PET-MAD-S 1.6 (machine-learned potential) run on In4ScAlAs5N (P3m1) finished: single-crystal elastic constant C44 = 5.69 GPa, ω_max(Γ) of the simulation cell = 717.2 cm-1, ΔE_mix vs. P3m1 In4ScAlN6 and P3m1 In4ScAlAs6 = 104.0 meV atom⁻¹
LDA run on tetragonal Co2B (101) surface (I4/mcm, tetragonal), 4.8 Å slab finished: E_vac − E_F = 5.20 eV
GFN1-xTB (tight binding) run on GeSi6C (Pm), As substituting for Ge, 1 in 4 finished: density of states within about 0.4 eV of the Fermi energy = 0.159 states/eV per atom
WC run on In3NPSb (P3m1), neutral P-on-Sb antisite, 24-atom cell, from the pure elements (remark: doubtful: it includes the strain energy of another functional's geometry) finished: E_form = -0.72 eV
PBE+D3(BJ) run on GaAl3N4 (P-43m), Si substituting for N, 1 in 16 finished: net spin magnetisation per cell = 1 μ_B, largest on-site spin moment = 0.361 μ_B
PBE run on alpha-cristobalite SiO2 (P41212), (100) surface, 7.4 Å film finished: electron affinity χ = 2.49 eV [observed: SiO2 (phase not stated): electron affinity 0.9 eV]
PBEsol run on orthorhombic Ti2Ag2SiGe (100) surface (Pmn21, orthorhombic), 7.6 Å slab finished: E_vac − E_F = 4.32 eV
PBE run on tetragonal ZnCuBaAs2 (I-4m2, tetragonal) finished: single-crystal elastic constant C33 = 54.41 GPa, single-crystal elastic constant C44 = 25.71 GPa, isotropic Poisson ratio (VRH) = 0.315
PBEsol run on zincblende SiGe (110) surface (F-43m, cubic), 9.8-Å-thick slab passivated with hydrogen finished: ionisation energy = 4.49 eV
LDA run on hexagonal TiWTe4 (P-6m2, hexagonal), As on the Te site (As(Te)) (next to 3 W), 1 out of 16 (remark: doubtful: it includes the strain energy of another functional's geometry) finished: substitution energy E_sub = 0.66 eV
PBEsol run on half-Heusler FeVSb (110) surface, 6.1 Å slab (remark: doubtful) finished: mean nearest-neighbour (NN) spacing = 2.388 angstrom, vertical distance between the film's topmost and bottommost nuclei = 4.429 angstrom, closest atom–atom distance = 2.268 angstrom
HSE06@PBE run on tetragonal SiS2, As on the S site (As(S)), 6.25% As substitution finished: net spin magnetisation per cell = 1 μ_B, largest on-site spin moment = 0.297 μ_B
r2SCAN run on Ru, (10-10) film, about 12 Å thick, with Ni for the outermost Ru finished: density of states within about 0.2 eV of the Fermi energy = 1.100 states/eV per atom
PET-OMat-S (machine-learned potential) run on ZrTaC2 (P4/mmm), neutral Zr-on-Ta antisite, 32-atom cell, from the pure elements finished: E_form = -0.64 eV
PBEsol run on hexagonal Co3Ge2 (11-20) surface (P-6m2, hexagonal), 3.9 Å slab finished: mean nearest-neighbour (NN) spacing = 2.365 angstrom, vertical distance between the film's topmost and bottommost nuclei = 2.319 angstrom, closest atom–atom distance = 2.348 angstrom
PBEsol run on tetragonal ZnMg3Cd4Te8 (I-4m2, tetragonal) finished: average electron effective mass = 0.10 m_0